Computed values

According to ωB97M-V//ωB97X-D3(BJ), the gas-phase ligand exchange In(CH3)3 + GeH4 → InH(CH3)2 + GeH3CH3 (remark: not checked against measurements) has an activation enthalpy at 298 K relative to the separated reactants on the singlet surface of 142.9 kJ mol⁻¹. According to ωB97M-V//ωB97X-D3(BJ), the vapour-phase ligand metathesis SiH2(CH3)2 + SiH4 → 2 SiH3CH3 (remark: not checked against measurements) has an activation enthalpy at 298 K relative to the separated reactants on the singlet surface of 288.3 kJ mol⁻¹. At the ωB97M-V//ωB97X-D3(BJ) level, the protonolysis reaction NbF5(g) + CH3CH2OH(g) → Nb(CH3CH2O)F4(g) + HF(g) (remark: this method missed its lab check on activation energies; the saddle lies below the separated products) shows an activation enthalpy at 298 K relative to the separated reactants on the singlet surface of -8.6 kJ mol⁻¹. At the CCSD(T)//ωB97X-D3(BJ) level, the gas-phase ligand-exchange reaction AlH(CH3)2 + SiH(CH3)3 → AlH2(CH3) + Si(CH3)4 (remark: not checked against measurements) shows an activation enthalpy at 298 K relative to the separated reactants on the singlet surface of 92.6 kJ mol⁻¹. According to ωB97M-V//ωB97X-D3(BJ), the gas-phase protolysis YCp3 + CH3OH → Y(CH3O)Cp2 + CpH (remark: this method missed its lab check on activation energies; the saddle lies below the separated products) has an activation enthalpy at 298 K relative to the separated reactants on the singlet surface of 4.2 kJ mol⁻¹. At the PW6B95-D3(BJ)//ωB97X-D3(BJ) level, the gas-phase protolysis ZrCl4 + CH3SH → Zr(CH3S)Cl3 + HCl (remark: the same calculation in ωB97M-V missed its lab check on activation energies; the saddle lies below the separated products) shows an activation enthalpy at 298 K relative to the separated reactants on the singlet surface of 55.1 kJ mol⁻¹. According to PBE0-D3(BJ)//ωB97X-D3(BJ), the protonolysis reaction BCl2NH2(g) + NH3(g) → BCl(NH2)2(g) + HCl(g) (remark: the same calculation in ωB97M-V missed its lab check on activation energies) has an activation enthalpy at 298 K relative to the separated reactants on the singlet surface of 24.9 kJ mol⁻¹. According to r2SCAN-D4//ωB97X-D3(BJ), the gas-phase ligand-exchange reaction Al(CH3)2Cl + SiH2I2 → Al(CH3)ClI + SiH2ICH3 (remark: not checked against measurements) has an activation enthalpy at 298 K relative to the separated reactants on the singlet surface of 74.8 kJ mol⁻¹.